ZrSc₂Pt₃In₃ (#38) was studied in DFT-PBEsol, where its calculated E_gap equals 0.00 eV.
TiSe2 (P63mc) (+0.8% biaxial strain in the (0001) plane) was studied in r2SCAN+rVV10, where its density of states within about 0.2 eV of the Fermi energy equals 0.259 states/eV per atom.
Within r2SCAN+D3(BJ), Hf₃TiS₄Se₄ (#164) (biaxial ε_∥ = +0.5%, (0001) plane) is found to have a calculated smallest valence-to-conduction band gap at the same k-point of 0.380 eV.
HfPdPb (#216) was studied in DFT-HSE06, where its ΔE_f equals -0.63 eV atom⁻¹.
silicon dioxide (#182) (uniaxial strain ε = -2.4% along [11-20]) was studied in DFT-PBEsol, where its median energy of optical transitions equals 12.84 eV.
Cd3Hg2S3Te2 (I-4m2) (+2.4% uniaxial strain along [001]) was studied in DFT-HSE06, where its calculated smallest valence-to-conduction band gap at the same k-point equals 0.644 eV, its strain energy equals 1.344 meV/atom and its uniaxial tensile stress (negative in compression) equals 0.667 GPa.
Within GW (G0W0 from r2SCAN), CuNbO₃ (#14) (biaxial ε_∥ = +2%, (001) plane) is found to have an onset of the high-absorption region (α ≥ 10/μm) of 1.852 eV, a reflectance (589 nm) of 33.79 %, a refractive index n (λ = 589 nm) of 3.498, an extinction coefficient κ (λ = 589 nm) of 0.950, a refractive index n (λ = 193 nm) of 2.212 and an extinction coefficient κ (λ = 193 nm) of 1.471.
Within DFT-HSE06, phenacite-type germanium(IV) nitride (under +1.2% shear between [1-100] and [11-20]) is found to have a CBM effective mass of 0.27 m0.